DFT results

compound  symmetry  experiment  method  remark  result
SnHgSe$_{2}$  #59  -  rVV10  -  electronic DOS in a window of about ±0.2 eV centered on the Fermi energy 0.085 states/eV per atom
NaCl-type cadmium selenide  -  CdSe (phase not stated): zone-centre TO phonon = 171 cm⁻¹ (77 K, A1, Raman scattering)  PBEsol  without LO-TO splitting  highest phonon wavenumber at q = 0 (without LO–TO splitting) 100 1/cm